Calculated properties

W4SeS7 in Cm | HSE06+D3(BJ) | calculated VBM–CBM gap: 1.55 eV
SrNiCu2 in R-3m | TM | calculated VBM–CBM gap: 0.00 eV